According to rev-vdW-DF2, CH3C(O)2CHC(C)O/Mo(110) has a shortest interfacial C–Mo bond, adsorbate C to surface Mo of 2.07 angstrom, a shortest interfacial O–Mo bond, adsorbate O to surface Mo of 2.11 angstrom, a longest intra-adsorbate C-C bond length of 1.53 angstrom and a max. C-O bond length (adsorbate) of 1.46 angstrom.